Calculated properties

Q: What does r²SCAN+rVV10 give for GaIn4Br5 (I4/m, #87)?
A: The mean Bader charge on indium atoms is 0.71 e, the mean Bader charge on gallium atoms is 0.66 e and the mean Bader charge on bromine atoms is -0.70 e.

Q: What does DFT-r2SCAN give for CeCaLi2S4 (P2/m, #10)?
A: The mean Bader charge on lithium atoms is 0.91 e, the mean Bader charge on calcium atoms is 1.50 e, the mean Bader charge on cerium atoms is 1.96 e and the mean Bader charge on sulfur atoms is -1.32 e.

Q: What does DFT-r2SCAN give for Ga3Ru2La (P6/mmm, #191)?
A: The mean Bader charge on lanthanum atoms is 1.37 e, the mean Bader charge on ruthenium atoms is -0.74 e and the mean Bader charge on gallium atoms is 0.04 e.

Q: What does r²SCAN+rVV10 give for BaRbAsS4 (P21/m, #11)?
A: The mean Bader charge on rubidium atoms is 0.85 e, the mean Bader charge on barium atoms is 1.51 e, the mean Bader charge on arsenic atoms is 1.19 e and the mean Bader charge on sulfur atoms is -0.89 e.

Task: estimate the DFT-r2SCAN result for Cu9Mg2Ho (P63/mmc, #194).
Answer: mean Bader charge on holmium atoms 1.62 e, mean Bader charge on magnesium atoms 1.55 e and mean Bader charge on copper atoms -0.52 e

Task: estimate the DFT-r2SCAN result for PdSr6Ba2 (Fm-3m, #225).
Answer: mean Bader charge on barium atoms 0.44 e, mean Bader charge on strontium atoms 0.30 e and mean Bader charge on palladium atoms -2.69 e

Q: What does DFT-r2SCAN give for Ag3RuF8 (C222)?
A: The mean Bader charge on silver atoms is 0.90 e, the mean Bader charge on ruthenium atoms is 2.33 e and the mean Bader charge on fluorine atoms is -0.63 e.

Task: estimate the r²SCAN+rVV10 result for C6H4INS2 (P212121, #19).
Answer: mean Bader charge on carbon atoms -0.08 e, mean Bader charge on hydrogen atoms 0.10 e, mean Bader charge on nitrogen atoms -1.39 e, mean Bader charge on sulfur atoms 0.98 e and mean Bader charge on iodine atoms -0.50 e